DFT results

Within transition-state theory on HSE06-D3(BJ)//r2SCAN+rVV10, the reaction [C4H9O3P]H* + Hf(NEtMe)4 → [C4H9O3P]Hf(NEtMe)3* + HNEtMe (Hf(NEtMe)4 = tetrakis(ethylmethylamido)hafnium) at a full inhibitor layer of butylphosphonic acid (bound by BuPO3H2 + OH* → PC4H10O3* + H2O; 3.4 per nm²), less one molecule per cell, on amorphous SiO2 with 4.1 OH/nm² (1.45 nm² cell, gas at 10 Pa) (remark: not checked against measurements; a chelated product may be lower; an upper limit; one patch of a glass that a learned potential made; the slab has a lower form; with estimated vibrations) is found to have a log10 of the net rate per site in s⁻¹ at 150 °C, ignoring competing reactions of 4.1, a log10 of the net rate per site in s⁻¹ at 250 °C, ignoring competing reactions of 4.1 and a log10 of the net rate per site in s⁻¹ at 350 °C, ignoring competing reactions of 4.0.